α-zinc phosphide (space group P42/nmc), Ti_{Zn} (site 1 of 3), 1 out of 24; r²SCAN; computed width of the largest electronic gap close to EF 0.283 eV; computed energy gap between occupied and unoccupied states 0.000 eV [experiment: undoped Zn3P2 (tetragonal, P42/nmc): band gap = 1.5 eV (direct)]
orthorhombic SrPdNiAl5 (100) surface (space group Imm2), film thickness 10.1 Å; PBEsol; computed E_gap 0.00 eV
orthorhombic Fe5Ag3PtNi (space group Pmm2); HISS; computed E_gap 0.00 eV
akimotoite (magnesium metasilicate) (space group R-3), Zr_{Mg}, 1 out of 8; rev-vdW-DF2 (remark: doubtful: it includes the strain energy of another functional's geometry); substitutional energy 4.48 eV
monoclinic Ge7SSe2Te4 (space group Cm), neutral Ge_{Te} (site 4 of 4), relative to the pure elements, supercell of 42 atoms; HSE06 (remark: doubtful: it includes the strain energy of another functional's geometry); ΔEf 1.64 eV
rhombohedral Ba3SrO3 (space group R3m); GW (G0W0 from HSE06); computed E_gap 0.73 eV
trigonal CdZn5S2Se4 (space group P3m1), neutral V_{S} (next to 3 Cd and 1 Zn), relative to the pure elements, supercell of 36 atoms; MACE-MPA-0 (machine-learned potential); ΔEf 2.49 eV
LaSeO3F (space group P21/m), (010) surface, 11.1 Å film; HSE12s (remark: doubtful: the cells may differ in a second way, such as a distortion that only some of them made, so their differences needn't come from the stated change); computed direct band gap 5.664 eV
orthorhombic Pb2SnSSe2 (space group Imm2); PBEsol (remark: without LO-TO splitting); highest optical phonon frequency at Γ 177 cm-1
triclinic Zn6S3SeTe2 (space group P1), Cl_{S} (site 1 of 3), 1 out of 6; LDA (remark: doubtful: it includes the strain energy of another functional's geometry); substitutional energy 1.24 eV
triclinic Sr3PdGa3 (space group P-1), neutral H_{i}, 28-atom host supercell; r²SCAN; maximum change in position of a host atom 0.267 Å
tetragonal Cs2TeCl4Br2 (101) surface (space group I4/mmm), film thickness 12.2 Å; N12-SX; computed direct band gap 3.337 eV
CeOsSi3 (space group I4mm), neutral Ce vacancy, 25-atom cell; r²SCAN (remark: doubtful); density of electronic states g(E) within roughly 0.4 eV on either side of the Fermi level 0.972 states/eV per atom
ScRhCu2 (space group I4/mmm); PBEsol; E_form -0.44 eV per atom
monoclinic PtAuAl2 (space group P21/c); MS1 (remark: doubtful: it includes the strain energy of another functional's geometry); E_form -0.81 eV per atom
Ba6Ru2N6O (space group R-3); r2SCAN+D3(BJ); volume 21.3 Å³ per atom